Calculated properties

amorphous HfO2 surface at a coverage of 6.7 F atoms per nm², surface Hf atom (bonded to 3 O and 3 F, and to N of the adsorbate; 2.7 Å below the adsorbate-free surface's top heavy atom) beside intact adsorbed NH3, adsorbate coverage of 0.84 per nm² by HSE06 ΔSCF on r²SCAN+rVV10 geometries (remark: its lab check passed, but had no case like this; one small patch, and a learned potential made the glass; the surface is metastable, as it has a lower form; its calibration, in a metal, may not carry over; a bond of the surface opens; less sure for a transition metal in a compound) -> Hf 4f7/2 BE (vs. E_vac of the adsorbate-free surface, one-point calibration to experiment) 22.52 eV